Calculated properties

r2SCAN-L gives GaAu2Hf (P4/mmm, No. 123) a ΔHf of -0.3 eV/atom.
r2SCAN-L predicts that ZrHf2Mg (P4mm, No. 99) has a ΔHf of 0.0 eV/atom.